Task: estimate the GW (G0W0@PBEsol) result for Ge2H12B2N2 (P2_1/c) (external pressure of 3 GPa).
Answer: calculated electronic band gap 5.35 eV

Q: What does r2SCAN meta-GGA give for Mg3Zn3SeTe5 (P3m1)?
A: The effective mass of electrons is 0.24 mₑ.